Computed values

Calculations on a free-standing (100) film of 8 cation layers cut from tetragonal (P42/nmc) HfO2 (indexed on a 3.6 × 3.6 × 5.2 Å cell, bare) with r2SCAN+rVV10 (remark: not checked against measurements; the film left that phase as it relaxed, and what it became depends on the search) yield a mean bond length of surface oxygen with 3 cation neighbours of 2.14 Å and an average Bader charge of surface O_3c of -1.31 e.